DFT results

formula	symmetry	method	remark	ω_max(Γ) [1/cm]
Pb3SnS3Se	#160	PBEsol	without LO-TO splitting	227
Sr2Cu3Al	#8	PBEsol	without LO-TO splitting	252